Simulation summary

crystal & case & method & remark & quadrupole coupling C_Q of ¹⁷O [MHz] \\
\hline
low-density amorphous structure of InGaZnO$_{4}$ at 5.53 grams per cubic centimetre & O atom (bonded to 1 In and 2 Ga; 3.28 Å from the defect) at interstitial H (charge +1; as a hydroxyl; nearest metals Ga at 2.4 Å, Ga at 2.5 Å, In at 2.7 Å, Ga at 2.8 Å and In at 3.5 Å) & LAK on r²SCAN geometries & such values missed their lab check; a learned potential made the glass; the sign means little, as η is near 1 & 3.47 \\